Computed values

Formula & Method & R(Sn-C_LG) in the reactant, LG = leaving group [angstrom] & Total Mayer-Wiberg bond order to the leaving ligand & Relaxed force constant of the bond that breaks [N/m] & sum of Bader atomic charges over the leaving ligand in the reactant [e] & Electronic dissociation energy to unrelaxed fragments [kJ/mol] \\
\hline
gas-phase reaction SnPhCl3 → SnCl3 + Ph & PBE0-D3(BJ) & 2.105 & 0.83 & 240 & -0.25 & 322 \\
the gas-phase reaction Sn(iPr)Cl3 → SnCl3 + iPr & PBE0-D3(BJ) & 2.149 & 0.81 & 190 & -0.17 & 285 \\
gas-phase reaction SnMe3Et → SnMe3 + Et & PBE0-D3(BJ) & 2.159 & 0.86 & 204 & -0.38 & 310 \\